When the point defect Au_Co (next to 4 Co and 4 Ir) in IrCo2Ga intermetallic [F-43m, no. 216] (1 in 16) is calculated with PBEsol+DMFT, the max. long-lived d moment (PM state) is 1.786 μB and the instantaneous d-shell moment (maximum over sites) is 1.983 μB. When MoW3Cr2Pd2N2 [Fmmm, no. 69] is calculated with PBEsol+DMFT, the max. long-lived d moment (PM state) is 0.803 μB, the instantaneous d-shell moment (maximum over sites) is 2.174 μB and the quasiparticle mass enhancement 1/Z is 1.424. We ran PBEsol+DMFT on the titanium cobalt sulfide Ti3CoS6 [R-3, no. 148] and found that its max. long-lived d moment (PM state) is 0.933 μB, its instantaneous d-shell moment (maximum over sites) is 1.599 μB and its quasiparticle mass enhancement 1/Z is 2.212. We ran PBEsol+DMFT on the (001) facet of WCr2 intermetallic [I4/mmm, no. 139] (17.6 Å film) and found that its max. long-lived d moment (PM state) is 1.882 μB, its instantaneous d-shell moment (maximum over sites) is 2.733 μB and its quasiparticle mass enhancement 1/Z is 2.392. When L12 MnNi3 is calculated with PBEsol+DMFT, the max. long-lived d moment (PM state) is 3.443 μB and the instantaneous d-shell moment (maximum over sites) is 3.623 μB. We ran PBEsol+DMFT on the point defect Pb_Al (8-fold site) in RhCo2NiAl4 intermetallic [R-3m, no. 166] (25% Pb) and found that its max. long-lived d moment (PM state) is 0.453 μB and its instantaneous d-shell moment (maximum over sites) is 1.390 μB. When the manganese hafnium sulfide Mn2Hf3S8 [C2/m, no. 12] is calculated with PBEsol+DMFT, the max. long-lived d moment (PM state) is 4.761 μB and the instantaneous d-shell moment (maximum over sites) is 4.786 μB. When the (001) surface of Ir6NiGa5 [Immm] (12.7 Å film) is calculated with PBEsol+DMFT, the max. long-lived d moment (PM state) is 0.332 μB, the instantaneous d-shell moment (maximum over sites) is 1.077 μB and the quasiparticle mass enhancement 1/Z is 1.258. When Fe3PtNi8 intermetallic [P2/m, no. 10] is calculated with PBEsol+DMFT, the max. long-lived d moment (PM state) is 2.584 μB and the instantaneous d-shell moment (maximum over sites) is 2.790 μB. We ran PBEsol+DMFT on the (110) surface of RhAl8 [I4/mmm] (11.9 Å film) and found that its max. long-lived d moment (PM state) is 0.009 μB, its instantaneous d-shell moment (maximum over sites) is 1.139 μB and its quasiparticle mass enhancement 1/Z is 1.013. We ran PBEsol+DMFT on a neutral O interstitial in VW2TaS8 [P3m1] (36-atom cell) and found that its max. long-lived d moment (PM state) is 0.580 μB and its instantaneous d-shell moment (maximum over sites) is 1.847 μB. When the calcium vanadium nitride Ca3VN3 [Cmcm, no. 63] is calculated with PBEsol+DMFT, the max. long-lived d moment (PM state) is 0.030 μB and the instantaneous d-shell moment (maximum over sites) is 1.516 μB.